alpha-alumina (R-3c), zinc on the aluminum site paired with chlorine on the oxygen site, lowest formation energy configuration for each q by HSE06 (remark: not checked against measurements) -> relaxation volume for q = +1, E_F at the VBM 17.5 Å3, relaxation volume for q = +1, E_F at the CBM 25.7 Å3